Computed values

crystal  symmetry  case  functional  remark  result
a-InGaO (In:Ga = 1:1)  -  In atom (bonded to 5 O at 2.02 to 2.27 Å), quenched sample no. 6, free of defects  r²SCAN  such values missed their lab check, which had only other elements; a learned potential made the glass  quadrupole coupling C_Q of ¹¹⁵In 272 MHz; field-gradient asymmetry η 0.60
α-phase Al₂O₃(0001) surface after hydroxylation, with an areal density of bridging OH of 15.3 nm⁻²  -  reaction O-SiMe3* + [AlMe2(OiPr)]2 → O-Al2Me3(OiPr)2* + SiMe4 (inhibitor's displacement; following O-H* + SiMe3(NMe2) → O-SiMe3* + HNMe2; the grafted Si is bonded to one O of the surface), in-plane supercell area 1.37 nm²  r²SCAN+rVV10  -  zero-point correction to the activation barrier (from the adsorbed state) -0.04 eV; zero-point correction to the transition-state energy (relative to the separated reactants) -0.04 eV; zero-point correction to the adsorption energy before reaction 0.00 eV; zero-point correction to the reaction energy (from the separated reactants to the separated products) 0.02 eV
4H-silicon carbide  P6₃mc, no. 186  cadmium on the silicon site, 4H polytype, charge state 0, S = 1, hexagonal Si site, approximately Cs symmetry  PBEsol on HSE06 geometries  such values missed their lab check; not corrected for spin contamination; values under 150 MHz may be the supercell's  zero-field splitting D (spin-spin part only) 1428 MHz; size of the zero-field splitting E (spin-spin part only) 95 MHz
defect complex of an oxygen vacancy and an added hydrogen atom near the a-HfO₂/a-Al₂O₃ heterointerface  -  d_int = 1.9 Å (in a-HfO₂, from interface #1)  HISS  one site in one model; the passivant doesn't stay bonded at the defect; a nearby site is lower; a lower state of another sort isn't counted; includes a wider rearrangement of the stack; the same calculation in HSE06 missed its lab check  transition level above valence band of amorphous HfO2 (+3/+1) 3.45 eV
clean Ru(0001)  -  ordered monolayer of the alcohol C10H5F17O (R-OH → RO* + ½ H2, R = 1H,1H,2H,2H-perfluorodecyl), 3.17 × 10¹⁴ molecules/cm², 2 per cell  optB88-vdW on rev-vdW-DF2 geometries  not checked against measurements; noisy by about 0.05 eV  work function of the uncoated surface 5.32 eV
single Al atom adsorbed on clean TaC(100)  -  -  rev-vdW-DF2  the same calculation in r2SCAN+rVV10 missed its lab check on barriers  hopping diffusion barrier in the easiest direction 0.378 eV
atomic boron adsorbed on rhodium (111) with boron preadsorbed at 23.5 atoms/nm²  -  slab cell with a surface area of 1.57 nm²  RPBE//rev-vdW-DF2  the same calculation in rev-vdW-DF2 missed its lab check on clean surfaces; the surface itself rearranges; the layer has a lower arrangement that the search missed; the search may have missed a lower arrangement of the layer; the clean surface's cell may differ in width  change in adsorption energy from the clean surface (positive if weaker) -0.35 eV
unpassivated germanium (100) in the p(2×2) tilted-dimer structure  -  I atom (in I2Si; bonded to Si, and to Ge of the surface; one of 2 alike) of reacted SiI4 (split into I2Si (on Ge) and 2 × I (on Ge)), at a coverage of 0.78/nm²  PBEsol ΔSCF on r²SCAN+rVV10 geometries  not checked against measurements; other products may be lower  core-level I 3d5/2 binding-energy shift (relative to I bonded to Si in gaseous SiI4) -1.96 eV
MgO  Fm-3m  Na on Mg's site next to Na on Mg's site, charge -1, spin 1/2, about C2v symmetry, nucleus: Mg with 6 O at 2.09 to 2.11 Å, 3.43 Å from the atom with the most spin, mean of 2 alike  DD-PBE0 on HSE06 geometries  HSE06, which gave the structure, may spread the hole too far; the isotropic part lacks core polarization  isotropic ²⁵Mg hyperfine coupling a 0.46 MHz; axial ²⁵Mg hyperfine coupling b (A∥ = a + 2b) -0.11 MHz
dimerized Si(100) slab (2×1 reconstruction, one terminal H per dimer atom)  -  band of the Si-B stretch of BH bonded to B and Si (mixed with the motion of the slab's own bonds; one mode per cell) at the reacting site after the step Si-H* + B2H6 → Si-B2H5* + H2, 1.2 nm² per periodic cell  r²SCAN+rVV10  the product may have lower forms  mean length of the stretching bonds 2.015 Å; Cartesian force constant between the bond's two atoms (along the bond) 10.5 eV/Å²; share of the named motion in the band 52 %
single-silanol-terminated (101) surface of α-cristobalite SiO₂ with a hydroxyl density of 4.9 nm⁻²  -  etch step (*CH2)2(*O)SiF + HF(g) + HF(g) → (*CH2)2SiF2 + *OH + HF(g) (HF breaking the Si-O back bond, with a second HF as the proton's relay; CH2 in place of two of the site's O neighbours), A_cell = 1.63 nm²  r²SCAN+rVV10  -  change in the cell's outward dipole (after the step, with any gaseous product gone, from the surface before the step) -0.17 e Å
rutile titanium dioxide  -  rhenium on the titanium site, charge 0, spin 3/2, about D2h symmetry, nucleus: Ti with 6 O at 1.92 to 2.00 Å, 2.99 Å from the atom with the most spin, mean of 2 alike  PBEsol on HSE06 geometries  -  net spin on the atom (in its Voronoi cell) 0.046 electrons